Simulation summary

## one N atom replacing one O atom in a-InGaZnO4, O site, original bond lengths 1.89 Å (Ga), 1.95 Å (Zn), 2.12 Å (In)
r2SCAN meta-GGA results
remark: a learned potential made the glass; not checked against measurements, and a related check on crystals missed; a single hole may be bound too weakly; one site in one model; includes a lasting rearrangement of the glass
trap depth Ec − Et (0/+1): 0.86 eV
trap level Et − Ev (0/+1): 0.43 eV